DFT results

NaNbO₃ [Amm2] | PBE0@PBE | calculated band-gap energy: 4.69 eV [observed: NaNbO3 (orthorhombic perovskite, Pbcm): band gap = 3.45 eV]
V₈CN [P4/mmm], at 6 GPa | GGA-PBE | relative volume variation: -2.562 %
cubic K₂PtBr₆ | r²SCAN (remark: doubtful) | hole effective mass (harmonic mean over directions): 1.105 m₀
Hf₂ZrNbO₈ [Pmm2] | r²SCAN (remark: doubtful) | average DOS within approximately ±0.4 eV of the Fermi level: 0.255 states/eV per atom
Eu₂MgB₂O₆ [R3̄m] | PBE+U | heat of formation: -3.15 eV/atom
Cs₂AgInBr₃Cl₃ [Cmcm] | r²SCAN | cell volume per atom: 31.9 Å³ per atom
SrFe₂HfO₆ [R32] | r²SCAN (remark: doubtful) | cell volume per atom: 11.5 Å³ per atom
Hg2BiCl [R3m] | PW91 (remark: doubtful: it includes the strain energy of another functional's geometry) | heat of formation: -0.17 eV/atom